Task: estimate the ωB97M-V//ωB97X-D3(BJ) result for gaseous P(NH2)(OtBu)2 (name: aminobis(tert-butoxy)phosphine) (remark: the ion is at best metastable).
Answer: RMS radius of the excess-electron orbital in the fragmented anion 1.9 Å